pristine W(110), surface W atom (bonded to 10 W, and to S of the adsorbate; level with the adsorbate-free surface's top heavy atom; one of 3 alike) beside reacted H2S (split into S (on W) and 2 × H (on W)), surface coverage 0.88 nm⁻² by RPBE ΔSCF on r2SCAN+rVV10 geometries (remark: its lab check passed, but had no case like this; other products may be lower) -> W 4f7/2 core-level binding energy relative to E$_F$ (calibrated against one experimental peak) 31.27 eV, W 4f7/2 relative binding energy (substrate line set to zero) -0.12 eV
amorphous HfO$_2$ film between (110)-oriented tungsten electrodes, W atom (bonded to 1 O at 2.18 Å and 8 W at 2.66 to 3.21 Å; in the electrode's outer plane) in a stack by LAK ΔSCF on r2SCAN geometries (remark: atoms' shifts narrowly missed their lab check; one small model of the interface; the stack has a lower, rebuilt form) -> W 4f7/2 core-level binding energy referenced to E$_F$ and calibrated against one experimental peak 31.37 eV, ΔE$_B$(W 4f) relative to the mean line inside the electrode 0.21 eV